According to PBE, the (11-20) facet of BrHg2P (R3m) (film thickness 8.7 Å) has a γ_surf of 0.01 J/m^2. According to PET-MAD-S 1.6 (machine-learned potential), the (010) facet of NbW (Cmmm) (film thickness 4.5 Å) has a γ_surf of 2.84 J/m^2. At the r2SCAN level, the (001) facet of Mo2W (Cmcm) (film thickness 11.1 Å) (remark: doubtful: it includes the strain energy of another functional's geometry) shows a γ_surf of 3.19 J/m^2. At the PBE level, the (110) facet of cubic zinc telluride (film thickness 8.6 Å) (remark: doubtful: it includes the strain energy of another functional's geometry) shows a γ_surf of 0.22 J/m^2. In the lab, it shows a surface energy of 0.56 J/m² ((110) face, fracture energy, fracture experiments). According to PET-OMat-S (machine-learned potential), the (11-20) facet of CoLa2Ni (R3m) (film thickness 8.1 Å) (remark: doubtful: the cell's symmetry or starting geometry may have kept it from a lower structure) has a γ_surf of 0.79 J/m^2. At the r2SCAN level, the (001) facet of rock salt cesium iodide (film thickness 15.3 Å) (remark: doubtful: it includes the strain energy of another functional's geometry) shows a γ_surf of 0.08 J/m^2. According to PBEsol, the (110) facet of ordered Ta0.5Nb0.5P (Pmm2) (film thickness 5.9 Å) has a γ_surf of 2.56 J/m^2. At the PBE level, the (100) surface of tetragonal InTe (I4/mcm) (12.9 Å film) shows a γ_surf of 0.11 J/m^2. At the revPBE+D3 level, the (11-20) facet of ordered SrClBr0.5I0.5 (R3m) (film thickness 4.8 Å) shows a γ_surf of 0.35 J/m^2. According to r2SCAN+D3(BJ), the (010) facet of LiO4Ti2 (Imm2) (film thickness 8.0 Å) (remark: doubtful: it includes the strain energy of another functional's geometry) has a γ_surf of 1.09 J/m^2. According to PBEsol, the (010) facet of AgInSn (Amm2) (film thickness 5.2 Å) has a γ_surf of 0.65 J/m^2. At the AM05 level, the (001) facet of alpha-lead fluoride (Pnma) (film thickness 11.7 Å) shows a γ_surf of 0.24 J/m^2. According to r2SCAN+rVV10, the (11-20) facet of PdSeTe (P3m1) (film thickness 3.9 Å) (remark: doubtful: it includes the strain energy of another functional's geometry) has a γ_surf of 0.55 J/m^2. According to PET-OMat-S (machine-learned potential), the (110) facet of CsKTe3 (Cmc2_1) (film thickness 13.9 Å) has a γ_surf of 0.12 J/m^2. At the SevenNet-0 (machine-learned potential) level, the (11-20) facet of CuOSY (R3m) (film thickness 9.5 Å) shows a γ_surf of 0.72 J/m^2. According to PBE, the (111) facet of antifluorite lithium selenide (Fm-3m) (film thickness 13.7 Å) (remark: doubtful: it includes the strain energy of another functional's geometry) has a γ_surf of 0.28 J/m^2. According to PET-OMat-S (machine-learned potential), the (100) facet of AlAs3Ga2 (Imm2) (film thickness 10.2 Å) has a γ_surf of 0.61 J/m^2. According to SCAN, the (010) facet of ordered Ga0.4Al0.6P0.4As0.6 (Cm) (film thickness 7.9 Å) (remark: doubtful: it includes the strain energy of another functional's geometry) has a γ_surf of 0.86 J/m^2. At the PBEsol level, the (001) facet of NaCl-type scandium bismuthide (film thickness 15.0 Å) shows a γ_surf of 0.58 J/m^2. At the PBEsol level, the (001) surface of orthorhombic PtSi (Pnma) (12.0 Å film) (remark: doubtful: it includes the strain energy of another functional's geometry) shows a γ_surf of 1.73 J/m^2. According to PET-OMAD-S (machine-learned potential), the (010) facet of CdHgMgTe3 (Imm2) (film thickness 4.6 Å) has a γ_surf of 0.22 J/m^2. According to r2SCAN, the (110) facet of half-Heusler AsMnNi (film thickness 6.0 Å) (remark: doubtful: it includes the strain energy of another functional's geometry) has a γ_surf of 1.42 J/m^2. At the PBE level, the (11-20) facet of CGe5Si2 (P3m1) (film thickness 7.5 Å) (remark: doubtful: it includes the strain energy of another functional's geometry) shows a γ_surf of 0.37 J/m^2. According to PET-OMAD-S (machine-learned potential), the (11-20) facet of WC-type niobium nitride (film thickness 8.8 Å) has a γ_surf of 2.82 J/m^2. According to MACE-MPA-0 (machine-learned potential), the (100) facet of ordered CdSe0.8Te0.2 (I-4m2) (film thickness 6.7 Å) has a γ_surf of 0.26 J/m^2. At the PBEsol level, the (110) facet of AgLi2Sn (F-43m) (film thickness 9.3 Å) (remark: doubtful: it includes the strain energy of another functional's geometry) shows a γ_surf of 0.80 J/m^2. According to PET-OMat-S (machine-learned potential), the (100) facet of AgGe2MgNi2 (Pmn2_1) (film thickness 4.0 Å) has a γ_surf of 0.92 J/m^2. According to PET-OMAD-S+D3(BJ) (machine-learned potential), the (100) facet of SSe2Zn3 (Cmc2_1) (film thickness 5.9 Å) has a γ_surf of 0.66 J/m^2. According to MACE-MPA-0 (machine-learned potential), the (001) facet of B1 indium phosphide (film thickness 5.5 Å) has a γ_surf of 0.20 J/m^2. In the lab, InP (F-43m) shows a surface energy of 0.86 J/m² ((110) face, fracture surface energy). At the LDA level, the (100) facet of AgCuHf4 (C2/m) (film thickness 11.3 Å) (remark: doubtful: it includes the strain energy of another functional's geometry) shows a γ_surf of 3.18 J/m^2. According to PET-OMAD-S+D3(BJ) (machine-learned potential), the (0001) surface of GaAlO3 (R-3) (13.3 Å film) has a γ_surf of 1.55 J/m^2. At the PBEsol+D3(BJ) level, the (11-20) facet of CGe2K2S (P3m1) (film thickness 7.0 Å) (remark: doubtful: it includes the strain energy of another functional's geometry) shows a γ_surf of 0.18 J/m^2.